[r2SCAN] C4Hf8N3O [R-3m]: per-atom electron population of the occupied Hf(5d) states = 2.5, normalized first moment of the occupied Hf 5d projected density of states about EF = -4.42 eV, per-atom electron population of the occupied C(2p) states = 3.4, normalized first moment of the occupied C 2p projected density of states about EF = -3.96 eV, per-atom electron population of the occupied O(2p) states = 4.9, normalized first moment of the occupied O 2p projected density of states about EF = -7.13 eV
[r2SCAN] FeMg3Pt4 [P4/mmm]: average Bader charge of Mg = 1.62 e, average Bader charge of Fe = 0.91 e, average Bader charge of Pt = -1.44 e
[r2SCAN+rVV10] InTe2Y3 [Immm]: bulk modulus B0 = 61 GPa
[r2SCAN] Si4W3 [I4/mmm]: modulus of rigidity = 193 GPa, Young's modulus E = 459 GPa, Poisson's ratio (μ) = 0.19, crystal density = 11.5 g cm⁻³, inverse volume compressibility = 247 GPa, universal anisotropy factor AU = 0.31
[r2SCAN+rVV10] GaGeSb [P-3m1]: D(EF) = 0.054 per eV per atom
[r2SCAN] Mg8RuZn2 [C2/m]: volume per atom = 19.1 Å³ per atom
[HSE06] AsBr5K2 [I4mm]: computed direct band gap = 3.60 eV, bandgap calculated with spin–orbit coupling (SOC) = 3.28 eV
[r2SCAN] Ba4Na2O11Tc2 [Amm2]: magnetisation μ0M = 0.080 T
[r2SCAN+rVV10] C15H8F2O [Pmn21]: formation energy from the elements = -0.12 eV atom⁻¹
[r2SCAN+U+rVV10] Ni2O7Se2 [Cm] (remark: elastically unstable): crystal density = 3.78 g cm⁻³
[r2SCAN] Mg2Pd3Sn3 [P63/mcm]: Vzz at the Mg nucleus = -0.21 ×10²¹ V/m², asymmetry parameter of the electric field gradient at Mg = 0.00, size of the Mg NMR quadrupolar coupling CQ = 0.996 MHz, highest pure quadrupole resonance frequency of magnesium = 0.299 MHz, Vzz at the Pd nucleus = 3.32 ×10²¹ V/m², asymmetry parameter of the electric field gradient at Pd = 0.01
[HSE06] CmFePO [P4/nmm]: computed direct band gap = 1.00 eV